First-principles data

crystal & space group & functional & remark & energy of mixing from CuPS3 and CuSbS3 in the C2/m structure [meV/atom] \\
\hline
Cu$_{2}$SbPS$_{6}$ & Cm, no. 8 & r2SCAN meta-GGA & doubtful: the cell and its end members may not have kept one structure & 3.785 \\